Calculated properties

compound	symmetry	case	functional	remark	result
CSnW₃	#221	-	r2SCAN meta-GGA	-	near-Fermi-level density of states (DOS, window half-width ≈ 0.2 eV) 0.515 states/eV per atom
CoFe₂Ni	#10	-	DFT (PBE)	-	near-Fermi-level density of states (DOS, window half-width ≈ 0.2 eV) 0.936 states/eV per atom; average electron speed at the Fermi level 2.750 10⁵ m/s; spin polarisation in the vicinity of the Fermi level -60.30 %; largest local magnetic moment (spin contribution) 2.528 μ_B
Co₂Fe₃	#139	(001)-plane biaxial strain: +2.25%, cell clamped out of plane	DFT (PBEsol)	doubtful	near-Fermi-level density of states (DOS, window half-width ≈ 0.2 eV) 0.676 states/eV per atom; spin polarisation in the vicinity of the Fermi level -56.86 %; total energy per atom referenced to zero strain 15.16 meV per atom
Al₄Ir₂NiRh	#99	(001) biaxial strain, ε = +0.75%	DFT (PBE)	-	near-Fermi-level density of states (DOS, window half-width ≈ 0.2 eV) 0.393 states/eV per atom; total energy per atom referenced to zero strain 0.658 meV per atom; avg. in-plane stress (+ = tension) 1.166 GPa
Co₇Cu	#12	ε = +1% along [001], all other strain components zero	DFT (PBEsol)	-	near-Fermi-level density of states (DOS, window half-width ≈ 0.2 eV) 1.086 states/eV per atom; spin polarisation in the vicinity of the Fermi level -72.00 %; largest local magnetic moment (spin contribution) 1.677 μ_B; total energy per atom referenced to zero strain 0.768 meV per atom; uniaxial normal stress (compression negative) 3.079 GPa
NbRu₂Ti	#225	-	DFT (PBEsol)	doubtful	near-Fermi-level density of states (DOS, window half-width ≈ 0.2 eV) 0.826 states/eV per atom
O₅TiW	#38	+0.8% [010] uniaxial strain	DFT-LDA	-	near-Fermi-level density of states (DOS, window half-width ≈ 0.2 eV) 0.088 states/eV per atom; total energy per atom referenced to zero strain 0.721 meV per atom; uniaxial normal stress (compression negative) 2.659 GPa
L12 NbRu₃	-	-	r2SCAN meta-GGA	-	near-Fermi-level density of states (DOS, window half-width ≈ 0.2 eV) 1.051 states/eV per atom; average electron speed at the Fermi level 5.157 10⁵ m/s